First-principles data

When V_O migration in bismuth scandium oxide (C2/c) (ion charge: -2, path: the easiest) is calculated with r²SCAN on a learned potential's paths, the diffusion barrier is 0.57 eV. When Cu_i migration in hafnium(IV) oxide (polar orthorhombic, 2+ charge state, unpaired electrons: 1) is calculated with RPA+ on HSE06's orbitals (remark: this method missed its lab check), the migration energy barrier in the [0 0 1] direction is 1.97 eV. We ran RPA+ on HSE06's orbitals on Au_i migration in elemental silicon (diamond-cubic, 1+ charge state) and found that its 3D migration barrier is 0.12 eV. When Be_i migration in aluminum(III) oxide (R-3c) (corundum, 2+ charge state) is calculated with DFT (r2SCAN), the 3D migration barrier is 1.72 eV.